Calculated properties

Crystal  Symmetry  Case  Method  Computed electronic band gap [eV]  lab value
rhombohedral N1 Si1 Ti2  R-3m  (11-20)-plane biaxial strain: +2.25%, cell clamped out of plane  PBE  0.00  -
triclinic Ag1 Br8 In2 Rb1  P-1  under 1 GPa pressure  HSE06@PBE  2.00  -
Ge3Si7  Imm2  +1.5% biaxial strain in the (001) plane  HSE06@PBE  0.86  Si0.70Ge0.30 (alloy, amorphous): optical gap 1.5 eV (film, hydrogenated amorphous alloy)
monoclinic Ge2 O8 Si1 Zr1  C2  C2 chemical order, 50% hetero-pairs  PBEsol  4.06  -
In3GaSe4  Cmmm  +3% uniaxial strain along [001]  PBEsol  0.00  -
tetragonal Ca6 Cl6 P1 Sb1  P4/mmm  -  LDA  1.63  -
Sb2 Se2 Te1  -  two-dimensional structure, ε_biax = -0.8% in plane  HSE06@PBE  1.07  -
rhombohedral Ge2 Si1 Sn1  R3m  (0001)-plane biaxial strain: -3%, cell clamped out of plane  PBEsol  0.00  -